[GGA-PBEsol] Ca2BiCl (R-3m, rhombohedral): minimum optical phonon frequency ω_min at the Γ point (imaginary modes negative) = 44.73 cm⁻¹
[r²SCAN] Hf2ZrS6 (Cm, monoclinic): a = 18.75 Å, unit-cell edge length b = 3.691 Å, lattice constant c = 5.926 Å, mass per unit volume = 5.189 g/cm³, mean nearest-neighbour (NN) spacing = 2.526 Å, ∠(a, c) of the conventional cell = 90.49 °